Computed values

Compound & Space group & System & Functional & Remark & Result \\
\hline
GaAs & - & Sb_Ga defect, net spin 0 μB at charge +2 and 1 μB at charge +1 & hybrid DFT (HSE06) & - & (2+/1+) thermodynamic transition level above the valence band edge 0.78 eV; (2+/1+) thermodynamic transition level below the conduction band edge 0.57 eV \\
cubic ordered Ga0.75Al0.25P & P-43m & As_i defect, an ordered alloy & G₀W₀@r²SCAN + r²SCAN relaxation energies & a lower state may be missing; the guest may have taken a host atom's site; not converged with the cell's size; not checked against measurements & (1+/1-) thermodynamic transition level above the valence band edge 1.48 eV \\
alpha-TeO2 & P41212 & Mn_Te defect & hybrid DFT (HSE06) & less sure for a partly filled d or f shell; the host's gap may be too narrow; this method missed its lab check & (0/1-) thermodynamic transition level above the valence band edge 0.97 eV; (0/1-) thermodynamic transition level below the conduction band edge 3.23 eV; (1-/2-) thermodynamic transition level above the valence band edge 1.98 eV; (1-/2-) thermodynamic transition level below the conduction band edge 2.22 eV \\
MgZnO2 & Pmc21 & Ir on Zn's site, an ordered alloy & hybrid DFT (HSE06) & spin-orbit coupling matters here, and is left out; less sure for a partly filled d or f shell; a charge may not be stable; the host's gap may be too narrow & (0/1-) thermodynamic transition level above the valence band edge 3.82 eV; (0/1-) thermodynamic transition level below the conduction band edge 0.04 eV \\
amorphous GeSe with one added Mo atom & - & mean over cells' lowest sites & PBEsol on r²SCAN geometries & not checked against measurements; a learned potential made the glass; inside a band & (6+/5+) thermodynamic transition level above the valence band edge -0.42 eV; (5+/2+) thermodynamic transition level above the valence band edge -0.22 eV \\
galena (PbS) & - & Cl_S defect & DD-RSH-CAM + a hydrogenic model with r²SCAN's band mass & spin-orbit coupling matters here, and is left out; this method missed its lab check & (1+/0) thermodynamic transition level above the valence band edge 0.59 eV; (1+/0) thermodynamic transition level below the conduction band edge 0.00 eV \\
amorphous La2Si2O7 with one added Mo atom & - & mean over cells' lowest sites & HSE06 on r²SCAN geometries & not checked against measurements; a learned potential made the glass & (5+/4+) thermodynamic transition level above the valence band edge 2.59 eV; (4+/3+) thermodynamic transition level above the valence band edge 3.60 eV; (3+/2+) thermodynamic transition level above the valence band edge 4.03 eV; (2+/0) thermodynamic transition level above the valence band edge 4.37 eV \\
Si & - & (Se_Si–In_Si) defect complex, in its lowest form at each charge & DD-r²SCAN & - & (1+/0) thermodynamic transition level above the valence band edge 0.84 eV; pressure coefficient of the energy separation from the VBM up to the (+1/0) level -4 meV/GPa; pressure coefficient of E_C − ε(+1/0) -13 meV/GPa \\
cubic In2O3 & - & (H_i–Zn_In) defect complex, in its lowest form at each charge & DD-r²SCAN & not checked against measurements & (1+/0) thermodynamic transition level above the valence band edge 0.91 eV; pressure coefficient of the energy separation from the VBM up to the (+1/0) level -14 meV/GPa; pressure coefficient of E_C − ε(+1/0) 49 meV/GPa \\
triclinic ordered GeSe0.75S0.25 & P-1 & Pd_Ge defect, an ordered alloy, on the 2i site with 1 S + 2 Se neighbours at a mean 2.53 Å & G₀W₀@r²SCAN + r²SCAN+rVV10 relaxation energies & less sure for a partly filled d or f shell; a charge may not be stable; not converged with the cell's size; not checked against measurements & (0/1-) thermodynamic transition level above the valence band edge 0.62 eV; (1-/2-) thermodynamic transition level above the valence band edge 0.78 eV \\
interstitial O in amorphous InGaZnO4 of low density (5.24 g/cm³) & - & at a site where it rests at charge 0 as a peroxide ion, with O bonded to Zn at 1.96 Å, Zn at 2.10 Å, In at 2.23 Å, and O bonded to Zn at 2.01 Å, In at 2.32 Å & DFT (r2SCAN) & a learned potential made the glass; not checked against measurements, and a related check on crystals missed; one site in one model; a lower form exists & (0/2-) thermodynamic transition level above the valence band edge 0.63 eV \\
ZnO & - & Se_O defect, in its lowest form at each charge & hybrid DFT (HSE06) & one charge is only metastable; not checked against measurements & (2+/1+) thermodynamic transition level above the valence band edge 0.37 eV; pressure coefficient of the energy separation from the VBM up to the (+2/+1) level -32 meV/GPa; pressure coefficient of E_C − ε(+2/+1) 48 meV/GPa \\
monoclinic WO3 & P21/c & Pt_W defect & r²SCAN with HSE06 band edges & spin-orbit coupling matters here, and is left out; less sure for a partly filled d or f shell; a charge may not be stable; the host's gap is unsure & (0/1-) thermodynamic transition level above the valence band edge 1.17 eV; (0/1-) thermodynamic transition level below the conduction band edge 1.93 eV \\
tetragonal HfSiO4 & I41/amd & vanadium replacing Hf, in its lowest form at each charge & DFT (r2SCAN) & not checked against measurements & (0/1-) thermodynamic transition level above the valence band edge 2.16 eV; pressure coefficient of the energy separation from the VBM up to the (0/-1) level 32 meV/GPa; pressure coefficient of E_C − ε(0/-1) -7 meV/GPa \\
HfZrO4 & Pc & La on Hf's site next to La on Zr's site, an ordered alloy, in its lowest form at each charge & DD-r²SCAN & the pair may not be bound; its two charges lie on unlike sites or axes; not checked against measurements & (0/2-) thermodynamic transition level above the valence band edge 1.44 eV; pressure coefficient of the energy separation from the VBM up to the (0/-2) level 2 meV/GPa; pressure coefficient of E_C − ε(0/-2) 12 meV/GPa \\
sinoite (Si2N2O) & - & Cu_Si defect, net spin 2 μB at charge -1 and 1 μB at charge -2 & DD-r²SCAN & - & (1-/2-) thermodynamic transition level above the valence band edge 3.26 eV; (1-/2-) thermodynamic transition level below the conduction band edge 4.79 eV \\